First-principles data

SiO2 on the basal planes of 4H-SiC, Si atom (bonded to 3 C at 1.86 to 1.88 Å; 2.7 Å from the defect's centre; 0.9 Å into the 4H-SiC from the interface at the Si face (0001) of 4H-SiC) at interstitial H (charge 0; spin moment 1 μB; 1.2 Å into the amorphous SiO2 from the interface at the Si face (0001) of 4H-SiC) in a stack by HSE06 (remark: one small model of the interface) → ground-state intrinsic atomic orbital charge q_IAO of Si 0.76 e